Simulation summary

Formula, Symmetry, Theory, Remark, Highest optical phonon frequency at Γ [1/cm]
Ga2CoZr6, "P-62m, No. 189", DFT-r2SCAN, without LO-TO splitting, 216
NaPF6, "Fm-3m, No. 225", DFT-r2SCAN, has imaginary modes; without LO-TO splitting, 819
AuLaBaSeS2, "Cmcm, No. 63", r2SCAN+rVV10, without LO-TO splitting, 260
BeZnGe2N4, "I-4, No. 82", DFT-r2SCAN, without LO-TO splitting, 765